crystal	system	theory	remark	result
low-density amorphous structure of InGaZnO4 at 4.75 grams per cubic centimetre	O atom (bonded to 3 In; 3.97 Å from the defect) at an O vacancy holding two H (charge 0; as two H on metals; the missing O was bonded to 2 In, 1 Ga and 1 Zn; nearest metals Zn at 2.0 Å, Ga at 2.4 Å, In at 2.5 Å, In at 2.5 Å and Ga at 3.3 Å)	HSE06 on r²SCAN geometries	such values missed their lab check; a learned potential made the glass	quadrupole coupling C_Q of ¹⁷O 3.10 MHz
amorphous In-Ga-Zn oxide (In:Ga:Zn = 3:1:2)	O atom (of a hydroxyl; neighbours Zn at 2.08 Å (which has 5 O), In at 2.27 Å (6 O), In at 2.31 Å (4 O); H at 0.976 Å; 0.98 Å from the defect) at interstitial H (charge -1; as a hydroxyl; nearest metals Zn at 2.3 Å, In at 2.4 Å, In at 2.7 Å, In at 2.8 Å and In at 3.0 Å)	HSE06 on r²SCAN geometries	such values missed their lab check; a learned potential made the glass; metals trap two of the electrons, and in HSE06 such forms are almost never as stable as charge +1; includes a lasting rearrangement of the glass	quadrupole coupling C_Q of ¹⁷O -5.89 MHz; field-gradient asymmetry η 0.28